Computed values

At the r2SCAN+rVV10 level, a shorted capacitor of polar (Pca21) Hf0.5Zr0.5O2 (001) between Ta-ended TaN(111) electrodes (8 cation planes thick, ordered alloy, rock-salt TaN strained to fit the film, abrupt single-domain model, polarization counted from cubic fluorite) (remark: not checked against measurements) shows a bulk value of the average out-of-plane cation–anion polar shift of 0.29 Å. According to scalar-relativistic CCSD(T), the N + Rh system (two neutral atoms in free space) (lowest electronic state found, head-on collision, by centre-of-mass energy) (remark: not checked against measurements) has a minimum interatomic separation R_min in a collision at 1000 eV of 0.4269 Å and a minimum interatomic separation R_min in a collision at 3000 eV of 0.2773 Å. According to LAK with a full core hole on r2SCAN geometries, an O atom (neighbours Ga at 1.88 Å (which has 4 O), Zn at 1.95 Å (4 O), Ga at 1.98 Å (4 O), Zn at 2.26 Å (5 O)) in amorphous InGaZnO4 (defect-free, quenched sample 5, 1 eV broadening, energy scale calibrated to ZnO's measured peak) (remark: such values missed their lab check; a learned potential made the glass) has an O K-edge absorption onset at a cross section of 0.25 Mb of 532.91 eV, a normalized first moment of the O K-edge XAS spectrum over 528–548 eV of 538.44 eV, a location of the 1st of 2 maxima in the O K-edge absorption cross-section of 534.8 eV and an absorption peak position E_peak at the O K edge (peak 2 of 2) of 536.0 eV. At the CCSD(T)//ωB97X-D3(BJ) level, the gas-phase ion-pair formation e⁻ + WF5 → WF4⁺ + F⁻ + e⁻ (remark: not checked against measurements) shows a thermochemical reaction threshold ΔE(0 K) of 10.29 eV. According to transition-state theory on r2SCAN-D4//PBE0-D3(BJ), the gas-phase reaction Mo(NEtMe)4 → Mo(NHMe)(NEtMe)3 + C2H4 (remark: not checked against measurements) has a log10 of the high-pressure-limit unimolecular rate constant k∞ in s⁻¹ at 200 °C of -15.8, a log10 of the high-pressure-limit unimolecular rate constant k∞ in s⁻¹ at 300 °C of -10.6 and a log10 of the high-pressure-limit unimolecular rate constant k∞ in s⁻¹ at 400 °C of -7.0. According to DFT (PBEsol), TiO2:Ca,F (rutile, 1 Ca_Ti + 2 F_O in 8 f.u.) (lowest arrangement found, stress-free, space group P1) (remark: not checked against measurements) has a computed bandgap of 2.22 eV. At the HSE06 hybrid DFT level, a dangling bond of N3≡Ga• type near the GaN(1-100)/SiO2 interface (0.6 Å into the GaN from interface 1) (remark: one site in one model; this method failed its lab check on Si and SiC) shows a trap energy ET − EV for the +1/0 transition, with respect to the GaN valence band of 2.85 eV. At the rev-vdW-DF2 level, B-doped Ti(0001) (one substitutional dopant, site 2.2 Å below the surface) (remark: this method missed its lab check on pure metals; magnetic, but relaxed without spin) shows a reaction energy of B-for-Ti substitution by BH3 gas, with 3/2 H2(g) and solid Ti as by-products of -0.99 eV and a ΔE_seg (this site minus the equivalent site at 4.5 Å depth) of -0.24 eV. At the HSE06 on r2SCAN geometries level, an H atom (neighbours Zn at 1.78 Å (which has 4 O), In at 1.93 Å (5 O), Zn at 2.01 Å (4 O); nearest O at 2.31 and 2.56 Å) at interstitial H (charge -1; as H on metal; nearest metals Zn at 1.8 Å, In at 1.9 Å, Zn at 2.0 Å, Zn at 3.0 Å and In at 3.1 Å) in amorphous oxide of In and Zn in the atomic ratio 1:1 (remark: such values missed their lab check, which had only other elements; a learned potential made the glass; it may ionize in a larger cell; usually not the lowest form at this charge) shows a NQCC C_Q for ²H of 0.052 MHz and a η (EFG) of 0.32. According to LAK on r2SCAN geometries, an O atom (bonded to 3 In and 1 Zn; 3.79 Å from the defect) at interstitial H (charge -1; as a hydroxyl; nearest metals In at 2.6 Å, Ga at 2.7 Å, In at 2.8 Å, In at 2.9 Å and In at 2.9 Å) in a-InGaZnO (In:Ga:Zn = 2:2:1) (remark: such values missed their lab check; a learned potential made the glass; the structure isn't a minimum in HSE06; metals trap two of the electrons, and in HSE06 such forms are almost never as stable as charge +1; includes a lasting rearrangement of the glass) has a ¹⁷O QCC (C_Q) of 2.07 MHz. At the HSE06 hybrid DFT level, Sn occupying one In site near the interface between (001)-oriented bixbyite In2O3 and an amorphous Al2O3 overlayer (3.7 Å into the bixbyite In2O3 from interface 1) (remark: one site in one model; shallow levels aren't counted) shows a thermodynamically stable charge state for all Fermi levels in the gap of bixbyite In2O3 of 1 e. At the DD-PBE0 on HSE06 geometries level, a N vacancy defect adjacent to a Fe-on-Ga substitution (Vac_{N}–Fe_{Ga}) in wurtzite GaN (charge +2, spin 2, about Cs symmetry, nucleus: Ga with 4 N at 1.94 to 1.96 Å, 3.09 Å from the atom with the most spin, mean of 2 alike) (remark: the isotropic part lacks core polarization) shows an A_iso(⁶⁹Ga) of 8.46 MHz and a Ga-69 dipolar hyperfine constant A_dip (A∥ = A_iso + 2A_dip) of 1.18 MHz. At the HSE06-D3(BJ)//r2SCAN+rVV10 level, Mo(CO)6 adsorbed on a full inhibitor layer of bis(dimethylamino)dimethylsilane (bound by SiMe2(NMe2)2 + H* → SiC4H12N* + C2H7N; 2.1 per nm²), less one molecule per cell, on amorphous SiO2 with 4.1×10¹⁴ OH/cm² (1.45 nm² cell) (remark: not checked against measurements; one patch of a glass that a learned potential made; the reference layer relaxed to a lower form; the slab has a lower form) shows an E_ads of the molecule (negative = bound) of -0.69 eV. According to binary-encounter-Bethe (BEB) theory on Hartree-Fock orbitals with an ωB97M-V threshold, gaseous Rh(O)H2 (name: dihydridooxorhodium) (remark: not checked against measurements; Hartree-Fock's electronic state may differ from DFT's) has a total EI cross section (10 eV) of 0.0220 Å², a total EI cross section (12 eV) of 0.142 Å², a total EI cross section (15 eV) of 0.759 Å², a total EI cross section (20 eV) of 2.27 Å², a total EI cross section (30 eV) of 4.45 Å² and a total EI cross section (50 eV) of 6.33 Å². According to r2SCAN meta-GGA, polar orthorhombic (Pca21) HfO2 with Zr on 50% of the cation sites, with the dopants filling adjacent cation planes in turn, normal to the polar phase's a axis (stress-free, Hf16Zr16O64 cell, uniform polarization reversal with the polar and spacer layers swapping roles) (remark: not checked against measurements) has an E_reversed − E_initial (dopants fixed in place) of 0.0 meV per formula unit and a spontaneous polarization Ps (half the switched charge along c) of 52.1 μC cm⁻². According to DFT (PBEsol), 3-atom gold cluster on the (111) surface of silver (unreacted with the surface) (remark: the same calculation in r2SCAN+rVV10 missed its lab check) has an energy of the heaped or upright form less the flat-lying form of 0.76 eV.